Simulation summary

## amorphous InGaZnO₄, O atom (neighbours Ga at 1.84 Å (which has 4 O), Zn at 1.95 Å (4 O), In at 2.12 Å (4 O); 3.2 Å from the defect) at an O vacancy (charge +1; the missing O was bonded to 1 In and 3 Zn; nearest metals Zn at 2.0 Å, In at 2.1 Å, Zn at 2.2 Å, Zn at 2.5 Å and Zn at 3.4 Å)
r²SCAN results
remark: a learned potential made the glass; it may ionize in a larger cell; this form is never the stable one in HSE06
s-channel spin population in the atom's projector augmented-wave sphere: 0.006 electrons
p-orbital spin population in the atom's PAW sphere: 0.048 electrons